Calculations on Ti2Co5NiAl4 (I4/mmm) (+1.5% uniaxial strain along [001], other dimensions held) with r²SCAN yield a density of states within about 0.4 eV of the Fermi level of 0.694 states/eV per atom, an energy relative to the unstrained cell of 2.459 meV/atom and a uniaxial stress, positive in tension of 3.741 GPa.
Calculations on Ti4Se7Te (P3m1) with rVV10 yield a density of states within about 0.4 eV of the Fermi level of 0.452 states/eV per atom.
Calculations on TiAlN2 (Cm) with GGA-PBEsol yield a density of states within about 0.4 eV of the Fermi level of 0.335 states/eV per atom and an energy relative to the P3m1 order of -101.7 meV/atom.
With r²SCAN, we obtain for alpha-Ta5Si3 (I4/mcm) a density of states within about 0.4 eV of the Fermi level of 0.480 states/eV per atom, a shear modulus (Hill average) of 124.8 GPa, a Young's modulus (Hill average) of 315.8 GPa, an elastic constant C11 of 436.0 GPa, an elastic constant C12 of 146.7 GPa and an elastic constant C13 of 123.2 GPa.
With SOGGA, we obtain for Sn3Si5C8 (P3m1) (pressurized to 1.5 GPa) a density of states within about 0.4 eV of the Fermi level of 0.185 states/eV per atom.
With r²SCAN, we obtain for Zr8V3CrIr4 (Pm-3m) a density of states within about 0.4 eV of the Fermi level of 0.623 states/eV per atom, a spin polarisation near the Fermi level of -60.23 % and a largest spin moment on one atom of 2.086 μB.
With r²SCAN, we obtain for FeNi2Ga (Fm-3m) (parallel (FM) spin order) a density of states within about 0.4 eV of the Fermi level of 0.793 states/eV per atom, a spin polarisation near the Fermi level of -50.40 % and a largest spin moment on one atom of 3.068 μB.
Calculations on Co6HfZr2Si6 (C2/m) (+3.6% shear deformation between [010] and [001]) with GGA-PBEsol yield a density of states within about 0.4 eV of the Fermi level of 0.578 states/eV per atom, an energy relative to the unstrained cell of 7.600 meV/atom and a shear stress of 5.145 GPa.
With rMS-RPBEl, we obtain for Y3Pd2Al7 (R-3m) a density of states within about 0.4 eV of the Fermi level of 0.470 states/eV per atom.
Calculations on Nb5Ir7 (Pmm2) (biaxially strained by +2.4% in the (001) plane) with GGA-PBEsol yield a density of states within about 0.4 eV of the Fermi level of 0.852 states/eV per atom, an energy relative to the unstrained cell of 26.43 meV/atom and a mean in-plane stress, positive in tension of 10.88 GPa.
Calculations on Hf3NbO8 (Cmmm) (-1% uniaxial strain along [001]) with r²SCAN (remark: doubtful: a missing or small moment may come from starting with too little spin, or none) yield a density of states within about 0.4 eV of the Fermi level of 0.410 states/eV per atom.
With rev-vdW-DF2, we obtain for CaNi2Sb2O4Se2 (I4/mmm) (uniaxial [110] strain of +2.4%) a density of states within about 0.4 eV of the Fermi level of 0.493 states/eV per atom, an energy relative to the unstrained cell of 4.158 meV/atom and a uniaxial stress, positive in tension of 3.458 GPa.